Cs2RbFe(CN)6 (#14) / r²SCAN / effective mass of electrons: 31.00 m_0
C8H10Cd2N4O10S (#2) / r2SCAN+rVV10 / hole effective mass mh* at 4° from [010]: 7.2 m_0
C12H5Cl5 (#2) / r2SCAN+rVV10 shifted to the HSE06 gap / energy at which direct absorption first reaches 1 per micrometre: 4.47 eV / calculated E_onset − Eg: 0.11 eV / energy at which direct absorption first reaches 10 per micrometre: 4.47 eV / α_dir(589 nm): 0.00 per μm / photovoltaic efficiency limit of a 0.5 μm film from direct optical transitions: 0.0 %
Na4FeU3N8 (C2/m) / r2SCAN shifted to the HSE06 gap / RI at 589 nm (close to the ab-plane normal): 2.25 / index of refraction along b at a wavelength of 589 nm: 3.02 / n (λ = 589 nm, E at 3° to a): 3.45
Ag3VSe4 (#215) / r2SCAN+rVV10 shifted to the HSE06 gap / zero-frequency electronic refractive index: 2.59 / high-frequency dielectric constant ε∞: 6.70 / index of refraction at 589 nm: 3.36 / energy at which direct absorption first reaches 1 per micrometre: 2.04 eV / calculated E_onset − Eg: 0.47 eV / energy at which direct absorption first reaches 10 per micrometre: 2.24 eV
CrAl2 (#62) / r²SCAN / bulk elastic modulus: 100 GPa
CaMo2O4 (#62) / r2SCAN+U / Mo 4d electron count per atom (filled states): 4.1 / occupied Mo 4d band center relative to the valence band maximum: -2.93 eV / O 2p electron count per atom (filled states): 5.1 / occupied O 2p band center relative to the valence band maximum: -4.02 eV
TbScSb (#129) / r2SCAN+rVV10 / closest Sc–Sb contact distance: 3.05 Å / closest Tb–Sb contact distance: 3.14 Å
PbHgO (#129) / r2SCAN+rVV10 / L* (CIELAB colour): 68 / a* value: 1 / b* coordinate in CIELAB colour space: -10 / metric chroma C*ab: 10
Sr2TaMoO6 (#14) / r2SCAN+U / Vzz at the Sr nucleus: -3.86 ×10²¹ V/m² / asymmetry parameter of the electric field gradient at Sr: 0.85 / Sr quadrupolar coupling constant CQ (absolute value): 28.5 MHz / highest-frequency Sr NQR line: 4.45 MHz / Vzz at the Ta nucleus: 1.55 ×10²¹ V/m² / asymmetry parameter of the electric field gradient at Ta: 0.66
Zr6Ga3C2N (#12) / r²SCAN / worst-axis ρ0λ: 97.6 ×10⁻¹⁶ Ω m²
NaEuPt2P2 (#194) / r²SCAN / mean Bader atomic volume of sodium: 9.3 Å³ / mean Bader atomic volume of europium: 18.1 Å³ / mean Bader atomic volume of platinum: 26.4 Å³ / mean Bader atomic volume of phosphorus: 20.8 Å³
CaYRh2 (#123) / r²SCAN / ⟨q_Bader⟩(Ca): 1.27 e / ⟨q_Bader⟩(Y): 1.59 e / ⟨q_Bader⟩(Rh): -1.43 e
Na3Ca2PaSe6 (#12) / r2SCAN+rVV10 / energy separation ΔE to the next valence band: 0.05 eV
2H-NbS2 (P63/mmc) / r2SCAN+rVV10 (remark: elastically unstable) / elastic tensor component C11: 145 GPa / elastic tensor component C12: 35.6 GPa / elastic tensor component C13: 6.5 GPa / elastic tensor component C33: 40.9 GPa / elastic tensor component C44: -7.3 GPa
Y3CBi (#65) / r²SCAN / D(EF) with spin-orbit interaction: 0.49 per eV per atom
Pd5InSi (#123) / r²SCAN / Fermi-level DOS projected onto Pd 4d orbitals (per eV per Pd atom): 0.16 / Fermi-level DOS projected onto In 5s orbitals (per eV per In atom): 0.14 / Fermi-level DOS projected onto In 5p orbitals (per eV per In atom): 0.21 / Fermi-level DOS projected onto Si 3p orbitals (per eV per Si atom): 0.38
Pd2Cu2Au (#12) / r²SCAN / Fermi-level DOS projected onto Pd 4d orbitals (per eV per Pd atom): 0.32 / Fermi-level DOS projected onto Cu 3d orbitals (per eV per Cu atom): 0.098 / Fermi-level DOS projected onto Au 5d orbitals (per eV per Au atom): 0.096
BaSrLa2Ir (P4/mmm) / r²SCAN / unscreened plasma frequency: 2.50 eV / root mean square (RMS) electron velocity on the Fermi surface: 3.46 ×10⁵ m/s / ρλ: 28.8 ×10⁻¹⁶ Ω m² / minimum plasma frequency: 2.29 eV / highest plasma frequency ωp in any direction: 2.60 eV / figure of merit ρλ along the optimal transport axis: 27.3 ×10⁻¹⁶ Ω m²
ZrS (#194) / r²SCAN / S quadrupolar coupling constant CQ (absolute value): 5.30 MHz / highest-frequency S NQR line: 2.65 MHz
Ti5Nb2Mo5 (C2/m) / r²SCAN / closest Ti–Mo contact distance: 2.67 Å / closest Nb–Mo contact distance: 2.69 Å
Ba3In4Bi4 (#71) / r2SCAN+rVV10 / Fermi-level DOS projected onto Ba 5d orbitals (per eV per Ba atom): 0.14 / Fermi-level DOS projected onto In 5s orbitals (per eV per In atom): 0.12 / Fermi-level DOS projected onto In 5p orbitals (per eV per In atom): 0.23 / Fermi-level DOS projected onto Bi 6s orbitals (per eV per Bi atom): 0.033 / Fermi-level DOS projected onto Bi 6p orbitals (per eV per Bi atom): 0.16
CaZr5N6 (C2/m) / r²SCAN / elastic tensor component C44: 178 GPa / elastic tensor component C55: 176 GPa / elastic tensor component C66: 163 GPa / elastic tensor component C15: -21.9 GPa / elastic tensor component C25: 24.3 GPa / elastic tensor component C35: 1.5 GPa
BaMnF4 (#36) / r2SCAN+U shifted to the HSE06 gap / zero-frequency electronic refractive index: 1.52 / high-frequency dielectric constant ε∞: 2.32 / index of refraction at 589 nm: 1.53 / birefringence in the long-wavelength limit: 0.019 / birefringence (λ = 589 nm): 0.020 / νd: 76 [measured: refractive index = 1.505 (at 589 nm, greatest principal value)]
La4RhPtBr2 (#10) / r2SCAN+rVV10 / volume-normalised absorption cross-section of a small spherical particle in water over 400–700 nm: 18 μm²/μm³ / volume-normalised absorption cross-section of a small spherical particle in water over 700–1350 nm: 9.4 μm²/μm³
RhPt2 (I4/mmm) / r²SCAN / formation energy per atom: -0.03 eV/atom
Na2SnIr2S6 (#12) / r²SCAN / E_hull: 0.0 meV per atom / E_coh per atom: 4.23 eV/atom / density ρ: 5.48 g/cm³ / formation energy with SOC: -0.833 eV/atom
HfMn3B2 (#191) / r²SCAN / electronic DOS at the Fermi energy: 0.44 per eV per atom
anti-Ruddlesden-Popper Sr4P2O (#139) / r2SCAN with spin–orbit coupling / spin-orbit splitting energy Δ0 of the valence band: 0.058 eV / VB spin splitting: 0.00 meV / linear spin-splitting coefficient for holes: 0.00 eV Å / conduction-band spin splitting Δc: 0.00 meV / k-linear conduction-band spin-splitting coefficient: 0.00 eV Å
CrTh3N6 (Cmc21) / r²SCAN / N 2p electron count per atom (filled states): 3.9 / occupied N 2p band center relative to the valence band maximum: -2.13 eV
TiMoF6 (#12) / r2SCAN+U / mean Bader atomic volume of titanium: 8.0 Å³ / mean Bader atomic volume of molybdenum: 12.9 Å³ / mean Bader atomic volume of fluorine: 15.7 Å³
Sr2Cu3SnGe4 (#115) / r²SCAN / unscreened plasma frequency: 4.07 eV / root mean square (RMS) electron velocity on the Fermi surface: 6.51 ×10⁵ m/s / ρλ: 22.4 ×10⁻¹⁶ Ω m² / minimum plasma frequency: 1.77 eV / highest plasma frequency ωp in any direction: 4.83 eV / figure of merit ρλ along the optimal transport axis: 16.5 ×10⁻¹⁶ Ω m²